At the PBEsol level, LiCa3N (R3m) shows a crystal density of 1.76 g/cm3 and a N(EF) of 0.56 per eV per atom. At the r²SCAN level, RuOsSi2 (Fm-3m) shows a crystal density of 11.53 g/cm3, an energy above the lowest-energy combination of other phases of 17 meV atom⁻¹, a cohesive energy of 6.41 eV/atom and a N(EF) of 0.12 per eV per atom.